DFT results

At the rVV10 level, neutral fluorine in an interstitial position in Bi2InSb3Te9 in P3m1, trigonal (45-atom cell, from the pure elements) shows a formation energy of -2.3 eV.
At the hybrid DFT (HSE06) level, a neutral O vacancy (next to 2 Ge) in Sr2CoGe2O7 in P-421m (48-atom cell, from the pure elements) shows a formation energy of 3.7 eV.
According to r2SCAN+SOC, a neutral missing scandium atom (next to 3 Al, 7 Ga and 3 Pt) in Sc2Pt2Ga3Al in Cm, monoclinic (32-atom cell, from the pure elements) (remark: doubtful: it includes the strain energy of another functional's geometry) has a formation energy of 3.4 eV.
According to DFT-PBEsol, a neutral missing oxygen atom (3-fold site) in MgCoCuO4 in Imma, orthorhombic (28-atom cell, from the pure elements) (remark: doubtful) has a formation energy of 3.0 eV.
According to PET-MAD-S 1.6 (machine-learned potential), a neutral C interstitial in Hf5Ti2C7 in P-1 (42-atom cell, from the pure elements) has a formation energy of 2.2 eV.
At the DFT (r2SCAN) level, a neutral missing indium atom in Ir3InB in Pm-3m, cubic (40-atom cell, from the pure elements) shows a formation energy of 2.7 eV.
At the DFT-PBEsol level, a neutral missing gallium atom (7-fold site) in Ni3Ga7 in Im-3m, cubic (40-atom cell, Ga-rich) shows a formation energy of 2.0 eV.
According to r2SCAN+rVV10, neutral interstitial phosphorus in InAl3PAs3 in Pm, monoclinic (32-atom cell, from the pure elements) (remark: doubtful: it includes the strain energy of another functional's geometry) has a formation energy of 3.1 eV.
At the DFT-PBEsol level, a neutral missing gallium atom in Zr2GaN in P63/mmc, hexagonal (32-atom cell, from the pure elements) (remark: doubtful) shows a formation energy of 2.8 eV.
According to SG4, a neutral aluminum-on-titanium antisite in TiMoAlN in P-3m1, trigonal (32-atom cell, from the pure elements) (remark: doubtful: it includes the strain energy of another functional's geometry) has a formation energy of 2.0 eV.
According to r2SCAN+D3(BJ), a neutral missing selenium atom (next to 3 Hf) in HfTaS2Se2 in P3m1, trigonal (24-atom cell, from the pure elements) has a formation energy of 3.8 eV.
At the PET-OMAD-S (machine-learned potential) level, a neutral missing tellurium atom (site 2 of 2) in Rh2Te in P31m, trigonal (27-atom cell, Rh-rich) shows a formation energy of 2.2 eV.
According to rev-vdW-DF2, a neutral bismuth-on-selenium antisite (next to 6 Ba) in Ba2Bi2Se5 in P-3m1, trigonal (36-atom cell, from the pure elements) (remark: doubtful: it includes the strain energy of another functional's geometry) has a formation energy of 3.6 eV.
According to DFT-PBEsol, a neutral aluminum-on-indium antisite (site 4 of 4) in In5Al3As8 in P222, orthorhombic (32-atom cell, from the pure elements) has a formation energy of -0.4 eV.
According to hybrid DFT (HSE06), a neutral Ti vacancy (site 3 of 3) in ZrTi3Fe4 in P4/mmm (32-atom cell, from the pure elements) (remark: doubtful: it includes the strain energy of another functional's geometry) has a formation energy of 5.2 eV.
At the DFT (LDA) level, a neutral missing antimony atom (site 2 of 3) in Ga2PSb in P1, triclinic (24-atom cell, from the pure elements) (remark: doubtful: it includes the strain energy of another functional's geometry) shows a formation energy of 2.6 eV.
At the hybrid DFT (HSE06) level, a neutral Au vacancy (next to 10 Au and 2 Pt) in PtAu3 in Pmmm (32-atom cell, Pt-rich) (remark: doubtful: it includes the strain energy of another functional's geometry) shows a formation energy of 1.0 eV.
According to PET-OMAD-S (machine-learned potential), a neutral In-on-Au antisite (12-fold site) in Au8CuIn2 in Immm (33-atom cell, from the pure elements) has a formation energy of 0.0 eV.
According to PET-OMat-S (machine-learned potential), neutral boron in an interstitial position in CoGa5 in I4/mcm, tetragonal (24-atom cell, Co-rich) has a formation energy of 1.6 eV.
At the PBEsol+D3(BJ) level, a neutral missing gallium atom (site 1 of 5) in Ga7AlP8 in Pm, monoclinic (32-atom cell, from the pure elements) (remark: doubtful: it includes the strain energy of another functional's geometry) shows a formation energy of 4.8 eV.
At the DFT (r2SCAN) level, a neutral missing platinum atom in PtCu2Al2 in P3m1, trigonal (30-atom cell, from the pure elements) shows a formation energy of 3.2 eV.
According to DFT (r2SCAN), a neutral B interstitial in Y3AsS2 in Immm (30-atom cell, from the pure elements) has a formation energy of 3.0 eV.
According to DFT (r2SCAN), neutral interstitial magnesium in Ca2MgPt7P3 in I-4m2, tetragonal (26-atom cell, from the pure elements) has a formation energy of 0.0 eV.
According to DFT (r2SCAN), neutral interstitial indium in Zr4InN3 in P63/mmc, hexagonal (48-atom cell, from the pure elements) has a formation energy of 4.2 eV.
According to BEEF-vdW, a neutral Se vacancy (site 1 of 3) in Sc6SnSe5 in C2/m (36-atom cell, from the pure elements) (remark: doubtful: it includes the strain energy of another functional's geometry) has a formation energy of 3.6 eV.
At the DFT (r2SCAN) level, a neutral carbon-on-aluminum antisite in Zr3W3Al2C4 in P-3m1, trigonal (48-atom cell, from the pure elements) shows a formation energy of 4.1 eV.
At the PET-OMat-S (machine-learned potential) level, neutral interstitial silicon in PdSi2P3 in Imm2, orthorhombic (30-atom cell, from the pure elements) shows a formation energy of 2.1 eV.
According to DFT (r2SCAN), a neutral selenium-on-tin antisite (3-fold site) in Sn2Ge2SeTe3 in R3m, rhombohedral (32-atom cell, from the pure elements) has a formation energy of 1.5 eV.
At the rVV10 level, neutral interstitial gallium in In4Ga4S3Se5 in P3m1, trigonal (48-atom cell, from the pure elements) shows a formation energy of 1.2 eV.
At the r2SCAN+rVV10 level, neutral interstitial manganese in manganese tungstate (MnWO4) in Cmcm, orthorhombic (36-atom cell, from the pure elements) (remark: not the ground state; doubtful: it includes the strain energy of another functional's geometry) shows a formation energy of 1.8 eV.
According to DFT-PBEsol, a neutral As vacancy (site 4 of 4) in Ga2Al3PAs4 in R3m (70-atom cell, from the pure elements) has a formation energy of 3.6 eV.
According to DFT-PBEsol, a neutral antimony-on-aluminum antisite in InAlAsSb in R3m, rhombohedral (28-atom cell, from the pure elements) has a formation energy of 1.9 eV.